{"formula": "bare rutile TiO2(110)", "case": "surface O atom (bonded to 2 Ti, and to Al of the adsorbate; level with the adsorbate-free surface's top heavy atom; one of 2 alike) beside the adsorbed product of the step AlMe3 → AlMe2* + Me*, coverage 0.87 per nm²", "xc": "r2SCAN+rVV10", "remark": "the product may have lower forms", "minimum O–Ti bond length [angstrom]": 1.90, "longest O-Ti bond distance [angstrom]": 2.00, "surface–adsorbate O–Al bond length [angstrom]": 1.87}